Simulation summary

formula; symmetry; case; functional; remark; result
a-Al2O3 (7.2 OH/nm²); -; "isopropoxodimethylaluminium adsorbed on a full inhibitor layer of (dimethylamino)trimethylsilane (bound by SiMe3(NMe2) + H* → SiC3H9* + C2H7N; 2.7 per nm²), 1.11 nm² of surface per supercell"; r2SCAN+rVV10; "one patch of a glass that a learned potential made; the slab has a lower form"; "d(O_ads–H_surf), shortest 1.54 Å; d(Al_ads–O_surf), shortest 1.92 Å; z-position of the precursor Al relative to the top heavy atom of the undisturbed layer -1.1 Å; adsorbate net charge from Bader analysis 0.07 e"
Ru(EtCp)2 adsorbed on a free monolayer of MoS2, with one top S in 16 missing; -; coverage 0.72 per nm², intact; r2SCAN+rVV10; the gap nearly closes, so it's sensitive to the cell and method; "surface deformation energy 0.00 eV; energy cost of distorting the adsorbate from its free geometry to its adsorbed geometry 0.03 eV; adsorbate-slab interaction energy, excluding deformation energies -0.83 eV; nonlocal dispersion contribution to the adsorption energy -0.65 eV"
reaction Mo(N(CH3)2)2N* + H* → Mo(N(CH3)2)N* + HN(CH3)2* on Mo/N-terminated β-Mo2N(001); -; -; RPBE//rev-vdW-DF2; this method puts whole depositions too far uphill; ΔE_rxn (species adsorbed separately) 0.43 eV
O_i in a-In-Ga-Zn-O (In:Ga:Zn = 2:1:3); -; net charge -1, bond distances: O-Ga 1.94 Å, O-Zn 1.94/1.96 Å; DFT-r2SCAN; a learned potential made the glass; net Bader charge of that oxygen atom -1.00 e
the gas-phase reaction TaH(OMe)4 → Ta(OMe)3 + MeOH; -; -; r2SCAN-D4//PBE0-D3(BJ); not checked against measurements; 298 K reaction enthalpy 274.1 kJ mol⁻¹
SiClCH3* dissociation into CH3* and SiCl* on Ni(111); -; -; RPBE//rev-vdW-DF2; not checked against measurements; ΔE_rxn (species adsorbed separately) 0.28 eV
gas-phase reaction Al(CH3)2Cl → Al(CH2)Cl + CH4; -; -; transition-state theory on PBE0-D3(BJ) with Lindemann falloff; the same calculation in ωB97M-V missed its lab check on main-group rates; log10 of the rate coefficient in s⁻¹ at 300 °C with N2 as bath gas at 100 Pa -17.3
Be-doped tetragonal (P42/nmc) ZrO2 with Be on 3.12% of cation sites and compensating vacancies on 1.56% of O sites; -; fully relaxed, single Zr31BeO63 SQS; DFT-PBEsol; not checked against measurements; "pseudocubic lattice parameter, shortest axis 5.066 Å; intermediate pseudocubic lattice parameter 5.068 Å; longest pseudocubic lattice constant 5.170 Å"
Li2Tl; Cmcm; r2SCAN structure, axes a < c < b; DFT-r2SCAN; -; "Sharvin conductance per unit area through the (001) plane 0.605 ×10¹⁵ S/m²; Sharvin conductance per unit area through the (100) plane 0.490 ×10¹⁵ S/m²; Sharvin conductance per unit area through the (010) plane 0.399 ×10¹⁵ S/m²; Sharvin conductance per unit area through the (110) plane 0.491 ×10¹⁵ S/m²; Sharvin conductance per unit area through the (101) plane 0.549 ×10¹⁵ S/m²; Sharvin conductance per unit area through the (011) plane 0.582 ×10¹⁵ S/m²"
bare TiN(100); -; ordered monolayer of the amine C12H27N (R-NH2 → RNH2*, R = dodecyl), 3.2 molecules per nm², 2 per cell; rev-vdW-DF2; this kind of calculation missed its lab check; molecular layer thickness, taken as the vertical distance from the uncoated surface's top atom to the layer's top atom, H not counted 10.4 Å
Si; -; Sb_Si–C_i pair, charge -1, Cs symmetry, atom: the defect's C, with 3 Si as neighbours; DFT-r2SCAN; -; "Einstein frequency along the stiffest axis (all other atoms fixed) 934 1/cm; second-highest vibrational wavenumber from the single-atom partial Hessian (all other atoms frozen) 753 1/cm; lowest principal Einstein frequency of the atom with the rest of the lattice held fixed 225 1/cm"
the aqueous cleavage of the Si-N bond of SiF3-NH2 (a cluster model of silicon nitride) by H3PO4; -; 3 further explicit waters, etchant at 1 mol/L, associative path; ωB97M-V/C-PCM//B3LYP-D4; "this method missed its lab check; in ωB97M-V/SMD it lies below a neighboring minimum, so is no barrier from that side"; Gibbs free energy change from the isolated reactants to the second transition state (hydrogen transfer) at 25 °C 17.0 kJ mol⁻¹